An In atom (neighbours O at 2.02, 2.10, 2.18 and 2.23 Å; H at 1.88 Å; nearest metal In at 3.24 Å; 1.88 Å from the defect) at an O vacancy holding two H (charge 0; as two H on metals; the missing O was bonded to 4 In; nearest metals In at 2.1 Å, In at 2.3 Å, In at 2.3 Å, In at 2.5 Å and Zn at 3.5 Å) in low-density non-crystalline InGaZnO$_4$ (mass density 5.53 g/cm³) was studied in LAK ΔSCF on r2SCAN geometries (remark: not checked against measurements; a learned potential made the glass; the structure isn't a minimum in HSE06), where its In 3d core-level shift (CLS) from the mean In binding energy in the pristine film equals 0.17 eV.